Simulation summary

With r2SCAN, we obtain for BaTiO3 (Amm2) (face: (1 0 0)) a free energy of the step from OH to O of 2.37 eV and a free energy of adsorbed OH of 0.98 eV.